First-principles data

| Formula | Symmetry | Case | Functional | Remark | Result |
|---|---|---|---|---|---|
| YLuO3 | No. 156 | +3.6% biaxial strain in the (0001) plane | PBEsol | - | strain energy per atom 28.37 meV/atom; average in-plane normal stress (+ tensile, − compressive) 9.336 GPa |
| orthorhombic InS | Pnnm | +1.5% shear strain between [100] and [001] | SevenNet-0 (machine-learned potential) | doubtful: it relaxed to a cell whose proportions differ from the given one's by over 8% | strain energy per atom 0.184 meV/atom; τ 0.142 GPa |
| PtCu4 | Immm | +2.4% biaxial strain in the (001) plane, other dimensions held | EAM (force field) | doubtful: it relaxed to a cell whose proportions differ from the given one's by over 8% | strain energy per atom 11.97 meV/atom; average in-plane normal stress (+ tensile, − compressive) 6.041 GPa |
| MgZnO2 | No. 166 | -0.8% biaxial strain in the (0001) plane | LDA | - | strain energy per atom 1.425 meV/atom; average in-plane normal stress (+ tensile, − compressive) -3.080 GPa |